Calculated properties

K adatom on a free-standing InSe monolayer containing a single top-layer Se vacancy, deposited from above, final relaxed position, 63 atoms in the periodic sheet | HSE06+rVV10 on r2SCAN+rVV10 geometries | highest filled level relative to the vacuum (on the atom's side): -4.18 eV | lowest empty level relative to the vacuum (on the atom's side): -3.50 eV
SiO2/Si(110) interface, mean line of the regular Si atoms inside the Si in a stack | PBEsol on HSE06 geometries (remark: one small model of the interface; the frozen core made Si's shifts 12% too large in test molecules) | standard deviation over atoms of the initial-state Si 2p shift: 0.04 eV
formation of CuH2Cl from CuCl and H2 by gas-phase oxidative addition | ωB97M-V//ωB97X-D3(BJ) | Eckart tunneling factor at the highest transition state (100 °C, triplet path): 3.8 | Eckart tunneling factor at the highest transition state (200 °C, triplet path): 2.1 | Eckart tunneling factor at the highest transition state (300 °C, triplet path): 1.7 | Eckart tunneling factor at the highest transition state (400 °C, triplet path): 1.4
dissociation of adsorbed CpH into adsorbed Cp and H on Mo(111) | harmonic transition-state theory on rev-vdW-DF2 (remark: this method missed its lab check on barriers) | log10 of the forward rate constant in s⁻¹ (200 °C): 10.0 | log10 of the forward rate constant in s⁻¹ (300 °C): 10.6 | log10 of the forward rate constant in s⁻¹ (400 °C): 11.0 | log10 of the backward rate constant in s⁻¹ (300 °C, per site at unit coverages): 3.5 | log10 of the reaction probability per collision from the gas (300 °C): 0.0
amorphous indium gallium zinc oxide with an atomic ratio of In:Ga:Zn = 4:2:3, Ga atom (bonded to 4 O at 1.84 to 1.90 Å) (the higher in coupling of 2 such), defect-free quenched configuration #1 | r²SCAN (remark: such values missed their lab check; a learned potential made the glass) | quadrupole coupling C_Q of ⁷¹Ga: -12.9 MHz | field-gradient asymmetry η: 0.46
a-InGaZnO4 obtained at a quenching rate of 270 K ps⁻¹, O atom (neighbours Zn at 1.93 Å (which has 4 O), Zn at 2.05 Å (4 O), In at 2.18 Å (6 O), In at 2.39 Å (6 O); 2.59 Å from the defect) at an O vacancy (charge 0; the missing O was bonded to 1 In, 1 Ga and 2 Zn; nearest metals Ga at 1.5 Å, Zn at 1.8 Å, In at 2.3 Å, Zn at 2.6 Å and Ga at 3.4 Å), 1 eV smearing, energy calibration from the experimental ZnO peak position | r2SCAN with a full core hole (remark: not checked against measurements; a learned potential made the glass; the structure isn't a minimum in HSE06; includes a lasting rearrangement of the glass) | peak cross-section of the O K-edge absorption (1st of 3 peaks): 0.97 Mb | peak cross-section of the O K-edge absorption (2nd of 3 peaks): 0.71 Mb | peak cross-section of the O K-edge absorption (3rd of 3 peaks): 0.57 Mb
wurtzite AlN in P63mc, As_Al, charge state 0 | r²SCAN | Bader charge of N (mean over 3 atoms 1.9 Å from the defect's centre): -2.06 e | Bader charge of N (one atom 2.7 Å from the defect's centre): -2.34 e | Bader charge of Al (mean over 6 atoms 3.1 Å from the defect's centre): 2.40 e | Bader charge of Al (mean over 5 atoms 3.2 Å from the defect's centre): 2.40 e | Bader charge of Al (one atom 4.7 Å from the defect's centre): 2.42 e | Bader charge of N (mean over 3 atoms 4.9 Å from the defect's centre): -2.39 e
SiHF/t-WSi2(112) (Si-terminated) | RPBE//rev-vdW-DF2 (remark: the same calculation in rev-vdW-DF2 missed its lab check; the surface itself rearranges) | formation energy (against HF(g), SiH4(g) and H2(g)): -1.22 eV
bare TiN(100) versus amorphous Si3N4 with 4.3 NH2 and 4.3 NH per nm², initial uptake of RuO4 after the inhibitor benzotriazole (100 Pa; a full layer wherever it stays), precursor at 10 Pa | transition-state theory on rev-vdW-DF2//r2SCAN+rVV10 (no better than guessing on published processes) (remark: this method missed its lab check on sticking probabilities; first steps on ideal surfaces, not a film's selectivity; one patch of a glass that a learned potential made; the slab has a lower form; this approach missed its lab check on selectivity; uptake on Si3N4 may be too low; uptake on TiN(100) is rough) | log10 of the uptake rate on TiN(100) over that on Si3N4 (150 °C): 3.1 | log10 of the uptake rate on TiN(100) over that on Si3N4 (250 °C): 2.2
near-interface V_Ga, fully strained (pseudomorphic) Al0.5Ga0.5N on GaN(0001), 6.0 Å into the Al0.5Ga0.5N from interface 2, the N-face (000-1) of GaN against Al0.5Ga0.5N, site bonded to 4 N | HSE06 (remark: one site in one model; the defect moves or rebonds away from this site; a broken-symmetry spin state; this method missed its lab check) | effective correlation energy U (charge +2): -0.67 eV | effective correlation energy U (charge +1): 0.31 eV
amorphous SiO2 surface with an OH density of 4.1 nm⁻², reaction [C7H17NO2Si]H* + Ru(EtCp)2 → [C7H17NO2Si]Ru(EtCp)* + EtCpH (Ru(EtCp)2 = bis(ethylcyclopentadienyl)ruthenium) at a full inhibitor layer of (3-aminopropyl)triethoxysilane (bound by APTES + H* → SiC7H18NO2* + C2H6O; 1.4 per nm²), less one molecule per cell,, lateral cell area: 1.45 nm² | r2SCAN+rVV10 (remark: an unconfirmed saddle; one patch of a glass that a learned potential made; the slab has a lower form) | reacting H-C distance at the transition state: 1.26 Å | reacting Ru-N distance at the transition state: 2.10 Å | reacting N-H distance at the transition state: 1.46 Å | reacting Ru-C distance at the transition state (shortest of 5): 2.15 Å | reacting Ru-C distance at the transition state (longest of 5): 2.91 Å
amorphous In-Ga-Zn oxide (In:Ga:Zn = 5:1:3), In atom (bonded to 5 O; 3.70 Å from the defect) at an O vacancy (charge +2; the missing O was bonded to 3 In; nearest metals In at 2.1 Å, In at 2.4 Å, In at 2.5 Å, Ga at 3.1 Å and Zn at 3.5 Å) | HSE06 on r2SCAN geometries (remark: such values missed their lab check, which had only other elements; a learned potential made the glass) | quadrupole coupling C_Q of ¹¹⁵In: 87 MHz
bcc Mo(110) / 7 atomic planes of Ta-terminated rock-salt TaN(111) / fcc Cu(111) junction, stacking sequence from the bottom, 10:9:12 surface-cell match, coherency strain at most 3.8%, relative azimuthal rotation of close-packed rows between neighbours 0° then 29° | r²SCAN (remark: this method missed its lab check; an idealized interface; a lower structure may exist) | work of adhesion (between the lower Mo and the TaN): 6.00 J/m² | work of adhesion (between the TaN and the upper Cu): 3.97 J/m²
(2×1)-reconstructed Si(100) with one H on every dimer atom after H→Br exchange of 5.1 per nm², lateral cell area of 1.18 nm² | r2SCAN+rVV10 (remark: from a provisional projection) | mean ICOHP of the intact back bonds to Si before the modification (surface Si bonded to 1 Br of the added atoms): -5.35 eV | mean ICOHP of the intact back bonds to Si after the modification (surface Si bonded to 1 Br of the added atoms): -5.29 eV
wz-Ga0.75Sc0.25N with a cation-site Gd concentration of 16.7%, fully relaxed Ga28Sc12Gd8N48 supercell, one special quasi-random structure | r²SCAN (remark: not checked against measurements) | lattice constant a: 3.401 Å | lattice constant c: 5.251 Å
gaseous Ga(OMe)3, name: trimethoxogallium | ωB97M-V//ωB97X-D3(BJ) | Ga 4s share of the extra electron's orbital in the relaxed anion: 32 % | Ga 4p share of the extra electron's orbital in the relaxed anion: 28 % | O 2p share of the extra electron's orbital in the relaxed anion: 25 % | C 2p share of the extra electron's orbital in the relaxed anion: 4 % | share of the extra electron's orbital in the relaxed anion that lies outside the free atoms' occupied shells: 7 % | root-mean-square radius of the extra electron's orbital in the relaxed anion: 2.0 Å
adsorbed CHC on the (111) surface of copper, simulation cell of 0.9 nm² in the surface plane | rev-vdW-DF2 | work function (13.3 per nm²): 3.70 eV | mean Bader charge per adsorbate (13.3 per nm²): -0.39 e
2H-MoS2, Na_i | DD-RSH-CAM + a hydrogenic model with r2SCAN's band mass (remark: a lower state may be missing; this method missed its lab check) | transition level above valence band (+1/0): 1.38 eV | transition level below conduction band (+1/0): 0.09 eV
AlH(CH3)2Cl adspecies on the Al termination of Al3Ti(110) | RPBE//rev-vdW-DF2 (remark: the same calculation in rev-vdW-DF2 missed its lab check) | formation energy (against Al(s), CH4(g), HCl(g) and H2(g)): -0.07 eV
pseudomorphic ruthenium on copper (110) | PBEsol (remark: the same calculation in r2SCAN+rVV10 missed its lab check on wetting) | energy per atom to add monolayer 1 from the unstrained bulk metal (negative if it wets): 1.48 eV | energy per atom to add monolayer 2 from the unstrained bulk metal: -0.10 eV | energy per atom to add monolayer 3 from the unstrained bulk metal: 0.55 eV | change in surface energy from the first monolayer, against the bulk metal: 2.63 J/m² | binding energy per atom of the first monolayer against free atoms (positive if bound): 6.29 eV | energy per atom to bury the first monolayer under the substrate's top layer: -0.61 eV
H-covered 4H-SiC(0001) with one adatom bound to each topmost Si, etch step (*C)3SiH + HF(g) + HF(g) → (*C)3SiF + HF(g) + H2(g) (HF replacing H, with a second HF as the proton's relay), periodic slab with a lateral area of 0.98 nm² | rev-vdW-DF2//r2SCAN+rVV10 (remark: r2SCAN+rVV10 missed its lab check on barriers; on the hexagonally stacked one of this polytype's two terraces) | activation barrier (from the adsorbed state): 1.45 eV | transition-state energy (relative to the separated reactants): 1.01 eV | reverse barrier (from the adsorbed products): 2.55 eV
wz-AlN:Sr,Ti with 4.17% Sr and 4.17% Ti as percentages of all cation sites, zero stress, one Al44Sr2Ti2N48 special quasirandom structure (SQS), single-domain | PBEsol (remark: not checked against measurements) | piezoelectric constant e33: 1.70 C/m² | piezoelectric constant e31: -0.56 C/m² | piezoelectric constant e15: -0.36 C/m² | piezoelectric constant e31,f of a clamped film: -1.18 C/m²
reaction Ir(acac)* → Ir* + acac* on Ir(111), acac: acetylacetonate | RPBE//rev-vdW-DF2 (remark: this method puts whole depositions too far uphill) | reaction energy (each species adsorbed separately): 0.72 eV
amorphous indium gallium zinc oxide with an atomic ratio of In:Ga:Zn = 2:1:3, O atom (bonded to 1 In and 3 Zn; 3.64 Å from the defect) at interstitial H (charge -1; as H on metal; nearest metals Zn at 1.6 Å, Zn at 1.9 Å, Zn at 2.8 Å, Zn at 3.0 Å and In at 3.1 Å) | r²SCAN (remark: such values missed their lab check; a learned potential made the glass; the structure isn't a minimum in HSE06; usually not the lowest form at this charge) | quadrupole coupling C_Q of ¹⁷O: 2.33 MHz | field-gradient asymmetry η: 0.59